Calculated properties

Calculations on tetragonal scandium vanadium gallium nitride Sc2VGaN [P4/mmm] with r²SCAN yield an interband ε2 (3 eV) of 15 and an interband ε2 (5 eV) of 7.1. With r²SCAN, we obtain for monoclinic Pt-Cu-Au compound Pt2Cu3Au2 [C2/m] an interband ε2 (0.5 eV) of 75, an interband ε2 (0.75 eV) of 47, an interband ε2 (1 eV) of 36, an interband ε2 (1.25 eV) of 29, an interband ε2 (1.5 eV) of 26 and an interband ε2 (2 eV) of 17. Calculations on orthorhombic CMn2PSc [Cmcm] with r²SCAN yield an interband ε2 (0.5 eV) of 50, an interband ε2 (0.75 eV) of 49, an interband ε2 (1 eV) of 37, an interband ε2 (1.25 eV) of 24, an interband ε2 (1.5 eV) of 28 and an interband ε2 (2 eV) of 21. With r²SCAN+rVV10, we obtain for rhombohedral CSe2V2 [R-3m] an interband ε2 (3 eV) of 15 and an interband ε2 (5 eV) of 7.1. Calculations on monoclinic scandium hafnium zirconium arsenide ScHfZr2As4 [P2/m] with r²SCAN yield an interband ε2 (3 eV) of 10 and an interband ε2 (5 eV) of 11. Calculations on rhombohedral Mg-Ag-Au compound MgAg3Au2 [R32] with r²SCAN yield an interband ε2 (0.5 eV) of 76, an interband ε2 (0.75 eV) of 45, an interband ε2 (1 eV) of 43, an interband ε2 (1.25 eV) of 20, an interband ε2 (1.5 eV) of 13 and an interband ε2 (2 eV) of 6.2. With r²SCAN, we obtain for cubic Ca-La-Cu-Au compound CaLaCuAu [F-43m] an interband ε2 (3 eV) of 6.8 and an interband ε2 (5 eV) of 9.2. Calculations on monoclinic Rh-Zn-Ga compound Rh2Zn3Ga2 [C2/m] with r²SCAN yield an interband ε2 (0.5 eV) of 20, an interband ε2 (0.75 eV) of 34, an interband ε2 (1 eV) of 29, an interband ε2 (1.25 eV) of 27, an interband ε2 (1.5 eV) of 20 and an interband ε2 (2 eV) of 16. With r²SCAN, we obtain for monoclinic calcium yttrium zirconium nitride CaY2ZrN4 [P2/m] an interband ε2 (3 eV) of 5.3 and an interband ε2 (5 eV) of 4.2. Calculations on tetragonal As2NbSi2Ta [P4mm] with r²SCAN yield an interband ε2 (0.5 eV) of 29, an interband ε2 (0.75 eV) of 23, an interband ε2 (1 eV) of 18, an interband ε2 (1.25 eV) of 16, an interband ε2 (1.5 eV) of 13 and an interband ε2 (2 eV) of 17. With r²SCAN, we obtain for tetragonal Fe-Co-Ir compound Fe3Co4Ir [P4/mmm] an interband ε2 (0.5 eV) of 68, an interband ε2 (0.75 eV) of 34, an interband ε2 (1 eV) of 34, an interband ε2 (1.25 eV) of 26, an interband ε2 (1.5 eV) of 23 and an interband ε2 (2 eV) of 22. Calculations on tetragonal Fe-Co-Rh compound Fe2CoRh [P4/mmm] with r²SCAN yield an interband ε2 (0.5 eV) of 31, an interband ε2 (0.75 eV) of 21, an interband ε2 (1 eV) of 17, an interband ε2 (1.25 eV) of 19, an interband ε2 (1.5 eV) of 30 and an interband ε2 (2 eV) of 21. Calculations on tetragonal PTe4Y5 [I4/mmm] with r²SCAN+rVV10 yield an interband ε2 (0.5 eV) of 17, an interband ε2 (0.75 eV) of 11, an interband ε2 (1 eV) of 7.7, an interband ε2 (1.25 eV) of 7.6, an interband ε2 (1.5 eV) of 6.7 and an interband ε2 (2 eV) of 5.2. With r²SCAN, we obtain for BaPdGe [P213] an interband ε2 (3 eV) of 11 and an interband ε2 (5 eV) of 5.0. With r²SCAN, we obtain for hexagonal Y-Ni-Pt-Ga compound YNiPtGa [P63mc] an interband ε2 (3 eV) of 8.8 and an interband ε2 (5 eV) of 8.4. With r²SCAN, we obtain for orthorhombic Y-Ag-Al compound YAg6Al6 [Immm] an interband ε2 (3 eV) of 19 and an interband ε2 (5 eV) of 4.5. Calculations on orthorhombic La-Pd-Sn compound LaPd2Sn [Pnma] with r²SCAN yield an interband ε2 (0.5 eV) of 35, an interband ε2 (0.75 eV) of 31, an interband ε2 (1 eV) of 29, an interband ε2 (1.25 eV) of 33, an interband ε2 (1.5 eV) of 27 and an interband ε2 (2 eV) of 20. Calculations on rhombohedral Sr-Pd-Cu-Zn compound SrPdCuZn [R3m] with r²SCAN yield an interband ε2 (3 eV) of 5.2 and an interband ε2 (5 eV) of 3.2. Calculations on cubic Sc-Rh-Ga compound Sc4RhGa12 [Im-3m] with r²SCAN yield an interband ε2 (3 eV) of 18 and an interband ε2 (5 eV) of 11. Calculations on Ca3HfNb3N8 [R-3m] with r²SCAN yield an interband ε2 (0.5 eV) of 5.5, an interband ε2 (0.75 eV) of 1.0, an interband ε2 (1 eV) of 0.50, an interband ε2 (1.25 eV) of 1.5, an interband ε2 (1.5 eV) of 0.61 and an interband ε2 (2 eV) of 0.96. With r²SCAN, we obtain for hexagonal Nb-Ir-Zn compound NbIrZn [P-62m] an interband ε2 (0.5 eV) of 53, an interband ε2 (0.75 eV) of 35, an interband ε2 (1 eV) of 17, an interband ε2 (1.25 eV) of 19, an interband ε2 (1.5 eV) of 30 and an interband ε2 (2 eV) of 29. With r²SCAN+rVV10, we obtain for BaZnAs [C2/m] an interband ε2 (0.5 eV) of 1.0, an interband ε2 (0.75 eV) of 1.8, an interband ε2 (1 eV) of 3.0, an interband ε2 (1.25 eV) of 6.6, an interband ε2 (1.5 eV) of 7.7 and an interband ε2 (2 eV) of 7.4. Calculations on tetragonal Cr-Ir-Zn compound CrIr2Zn2 [I4/mmm] with r²SCAN yield an interband ε2 (0.5 eV) of 26, an interband ε2 (0.75 eV) of 16, an interband ε2 (1 eV) of 21, an interband ε2 (1.25 eV) of 27, an interband ε2 (1.5 eV) of 27 and an interband ε2 (2 eV) of 40. Calculations on rhombohedral Sc-Rh-Pd-Zn compound Sc4Rh2PdZn [R-3m] with r²SCAN yield an interband ε2 (3 eV) of 9.0 and an interband ε2 (5 eV) of 13. Calculations on tetragonal Mo-Ni-Rh-Pt compound MoNiRhPt [I-4m2] with r²SCAN yield an interband ε2 (3 eV) of 26 and an interband ε2 (5 eV) of 7.7. With r²SCAN, we obtain for tetragonal Pd-Cu-Ag compound Pd2Cu3Ag [P4/mmm] an interband ε2 (3 eV) of 9.1 and an interband ε2 (5 eV) of 4.9. With r²SCAN, we obtain for Pt5GeSb [P4/mmm] an interband ε2 (0.5 eV) of 28, an interband ε2 (0.75 eV) of 24, an interband ε2 (1 eV) of 25, an interband ε2 (1.25 eV) of 26, an interband ε2 (1.5 eV) of 36 and an interband ε2 (2 eV) of 33. Calculations on SrCaAu4Sn2 [R-3m] with r²SCAN yield an interband ε2 (3 eV) of 7.2 and an interband ε2 (5 eV) of 6.1. Calculations on tetragonal calcium iridium arsenide CaIr2As2 [P4/nmm] with r²SCAN yield an interband ε2 (3 eV) of 9.0 and an interband ε2 (5 eV) of 7.1. With r²SCAN, we obtain for trigonal Ca-Sc-Ga-Al compound CaScGa2Al2 [P-3m1] an interband ε2 (3 eV) of 14 and an interband ε2 (5 eV) of 6.4. With r²SCAN, we obtain for tetragonal Cu-Zn compound Cu4Zn5 [I4/mmm] an interband ε2 (0.5 eV) of 31, an interband ε2 (0.75 eV) of 8.9, an interband ε2 (1 eV) of 4.0, an interband ε2 (1.25 eV) of 1.7, an interband ε2 (1.5 eV) of 1.4 and an interband ε2 (2 eV) of 13. Calculations on tetragonal Ba-Mg-Ga compound BaMg2Ga [P4/nmm] with r²SCAN yield an interband ε2 (0.5 eV) of 21, an interband ε2 (0.75 eV) of 29, an interband ε2 (1 eV) of 48, an interband ε2 (1.25 eV) of 29, an interband ε2 (1.5 eV) of 31 and an interband ε2 (2 eV) of 20.